Simulation summary

[r2SCAN, initial state alone] Ca2 Cu3 O6 Ta1 (C2/m), element: O: site-averaged O 1s BE (initial-state approximation) = 528.24 eV, site-to-site spread (max − min) of O 1s binding energies in the initial-state approximation = 0.00 eV
[r2SCAN, initial state alone] Cu9 O10 (P-1), element: O: site-averaged O 1s BE (initial-state approximation) = 529.40 eV, site-to-site spread (max − min) of O 1s binding energies in the initial-state approximation = 1.75 eV